Simulation summary

Q: What does DFT-PBEsol give for Au2Ag6P [Immm, no. 71]?
A: The formation energy is 0.04 eV/atom.

Task: estimate the HSE06+D3(BJ) result for C10H8Cl2F2N2Pt [P-1] (at 1 GPa).
Answer: mean electron effective mass 2.50 m_e

Q: What does DFT-PBEsol give for CrPt5 [P4/mmm, no. 123] (remark: doubtful: the average over energy may be far from the value at the Fermi level itself, and can even change the other way)?
A: The density of states within about 0.2 eV of the Fermi level is 1.239 states/eV per atom.

Task: estimate the HISS result for Y3Tl [Pm-3m].
Answer: calculated band gap 0.00 eV

Task: estimate the DFT-PBEsol result for Ga4Al2AsSb5 [C2, no. 5].
Answer: hole mass (harmonic mean over directions) 0.084 m_e

Task: estimate the DFT (r2SCAN) result for Nb2MoRu4Ag [P4/mmm, no. 123].
Answer: volume 15.3 Å³/atom

Q: What does MACE-MPA-0 (machine-learned potential) give for Rb3OsS4 [I4/mmm, no. 139] (remark: doubtful: it relaxed to a cell whose proportions differ from the given one's by over 8%)?
A: The elastic constant C44 is 4.84 GPa, the Poisson's ratio (Hill average) is 0.296, the longitudinal speed of sound in a polycrystal is 2.779 km/s, the transverse speed of sound in a polycrystal is 1.497 km/s and the elastic Debye temperature is 155.6 K.

Task: estimate the BEEF-vdW result for ZrTi5S8 [Cmmm, no. 65] (-1.5% strain applied along the [001] axis).
Answer: density of states within about 0.4 eV of the Fermi level 0.772 states/eV per atom